First-principles data

Within DFT-r2SCAN, LaBrClI (space group Pm) (+2.25% shear strain between [100] and [010]) is found to have a lowest Γ-point phonon frequency excluding acoustic modes (imaginary reported as negative) of 60.06 cm^-1.
ordered GaTe₀.₇₅Se₀.₂₅ (space group #156) (strained +2.25% in shear between [0001] and [112̄0]) was studied in rVV10 (remark: without LO-TO splitting), where its top zone-centre optical mode equals 270 cm^-1.
Within DFT-PBEsol, ordered CsLiCdTe₀.₅Se₁.₅ (space group #5) is found to have a bulk elastic modulus of 23 GPa.
PbSi₃Ge₄ (space group #160) (biaxially strained by -2.25% in the (0001) plane, cell otherwise fixed) was studied in PET-MAD-S 1.6 (machine-learned potential) (remark: without LO-TO splitting), where its top zone-centre optical mode equals 410 cm^-1.
Cs2SeI4 (space group I4/mmm) (+1.5% biaxial strain in the (001) plane) was studied in DFT-HSE06, where its calculated band gap equals 2.36 eV.
CaO₂ (space group #71) (biaxially strained by -2.25% in the (100) plane, cell otherwise fixed) was studied in DSH, where its calculated band gap equals 6.37 eV.
double perovskite MgLa₂GeO₆ (under 15 GPa pressure) was studied in evGW0@r2SCAN, where its calculated minimum vertical band gap equals 7.281 eV.
BaMg₂ZnGa (space group #107) was studied in PET-MAD-S 1.6 (machine-learned potential), where its volume equals 25.9 A^3/atom.
Within DFT-HSE06, NbSi₃C₄ (space group #160) is found to have a calculated band gap of 0.00 eV.
Ni5Pd (space group R32) was studied in AM05 (remark: doubtful: it includes the strain energy of another functional's geometry), where its formation energy equals 0.07 eV per atom.
Sc2CF2 (space group P-3m1) was studied in HISS+SOC, where its electron effective mass m* equals 0.65 m0.
Within DFT-r2SCAN, MgSc2Pd3 (space group P4/mmm) (+2.4% uniaxial strain along [110]) is found to have a ⟨ε_⊥⟩ of -0.752 %.
RuNiMgGa (space group #216) (at the lattice parameters of RuNiZnGa) was studied in PBEsol+DMFT, where its maximum PM-phase persistent d-shell moment equals 0.074 μB, its maximum instantaneous local moment of a d shell equals 1.347 μB and its quasiparticle mass enhancement equals 1.231.
Within Stillinger-Weber (force field), Cd4HgSe2Te3 (space group Imm2) is found to have a lowest Γ-point phonon frequency excluding acoustic modes (imaginary reported as negative) of 39.00 cm^-1.
Sc₃SiSe₂ (space group #71) was studied in r2SCAN+SOC, where its calculated band gap equals 0.00 eV.
Pd₂NiIn₄ (space group #166) was studied in DFT-r2SCAN, where its mean nearest-neighbour distance equals 2.651 Å, its cell length a equals 4.166 Å, its c equals 28.24 Å and its first-shell ⟨d⟩ at the In site equals 2.809 Å.
Within DFT-PBEsol, ScSbO₄ (space group #65) is found to have a transverse wave speed c_T in a polycrystalline solid of 4.151 km s⁻¹ and a Debye temperature (elastic) of 604.1 K.
CdAl₂Te₄ (space group #125) was studied in DFT (LDA) (remark: doubtful: it includes the strain energy of another functional's geometry), where its formation energy equals -0.20 eV per atom.
Within PET-OMAD-S (machine-learned potential), SrPdSb (space group P-6m2) (+2% uniaxial strain along [1-100]) is found to have a volume of 26.3 A^3/atom.
Within DFT (LDA), Cu2ZrCl6 (space group R-3) (remark: without LO-TO splitting) is found to have a top zone-centre optical mode of 331 cm^-1.
Within DFT-HSE06, Ti₄WRu (space group #123) is found to have a calculated band gap of 0.00 eV.
Pd₂Co₃In₃ (space group #189) was studied in PBEsol+DMFT, where its maximum PM-phase persistent d-shell moment equals 1.332 μB, its maximum instantaneous local moment of a d shell equals 1.745 μB and its quasiparticle mass enhancement equals 4.736.
ordered Hf₀.₅Zr₀.₅WV₂Ge₂ (space group #107) was studied in DFT-PBEsol, where its electronic DOS in a window of about ±0.4 eV centered on the Fermi energy equals 0.608 states/eV per atom, its c11 equals 406.9 GPa, its c12 equals 39.71 GPa, its c13 equals 128.8 GPa, its c33 equals 349.0 GPa and its c44 equals 95.76 GPa.
MoSe₂ (space group #186) was studied in r2SCAN+rVV10, where its lowest Γ-point phonon frequency excluding acoustic modes (imaginary reported as negative) equals 27.04 cm^-1.
Cd₃Nb₂O₈ (space group #12) was studied in DFT-r2SCAN, where its formation energy equals -2.14 eV per atom.
RbKAuP (space group #11) was studied in AK13, where its calculated band gap equals 1.91 eV.
Within PET-OMAD-S (machine-learned potential), Ga2AlP2As (space group Cm) is found to have a Debye temperature (elastic) of 386.3 K.
CsCu2VS4 (space group Ama2) was studied in DFT-PBEsol, where its volume equals 23.2 A^3/atom.
Within DFT-PBEsol, EuIn₂O₄I (space group #123) is found to have a mass density of 6.987 g/cm³, a mean nearest-neighbour distance of 2.335 Å, a cell length a of 3.911 Å, a c of 8.896 Å and an average of the 4 shortest interatomic distances from the In site of 2.120 Å.
CaSnCl₄ (space group #12) was studied in rVV10, where its Hill shear modulus equals 9.36 GPa, its polycrystalline Young's modulus (Hill) equals 24.25 GPa and its polycrystalline Poisson's ratio ν (Hill average) equals 0.295.
Within DFT-r2SCAN, Y₂Rh₃Si (space group #166) is found to have a cell length a of 5.555 Å, a c of 11.59 Å, a mass density of 8.278 g/cm³ and a mean nearest-neighbour distance of 2.625 Å.
Within DFT-HSE06, Pt₃Au₂ (space group #164) (under biaxial strain of +1% in the (112̄0) plane) is found to have a volume of 16.2 A^3/atom.